{"compound": "thermal ALD of Ir on Ir(111) from Ir(CH2CHCH2)3, then H2", "system": "doses: 10 Pa for 2 s then 100 Pa for 10 s, with 5 s purges", "method": "a mean-field microkinetic model on optB88-vdW//rev-vdW-DF2 (worse than guessing on published processes)", "remark": "this model missed its lab check; the precursor already loosens a ligand as it lands; the model has no sink for the precursor's carbon, so any that stays limits growth; self-limited growth, with solid C favoured", "net Ir growth per cycle (100 °C) [atoms/nm²]": 0.28, "net Ir growth per cycle (200 °C) [atoms/nm²]": 0.72, "net Ir growth per cycle (300 °C) [atoms/nm²]": 1.1}